Computed values

compound, space group, method, remark, highest zone-center phonon [cm-1]
SnTiSe2Te2, "P3m1, #156", rev-vdW-DF2, without LO-TO splitting, 257